O vacancy in the near-interface region of amorphous Al₂O₃ on (001)-oriented bixbyite In₂O₃, in bixbyite In₂O₃, 0.0 Å from interface 1 by HSE06 (remark: one site in one model; this method missed its lab check) -> ε(+2/0) − E_VBM of bixbyite In₂O₃ 2.30 eV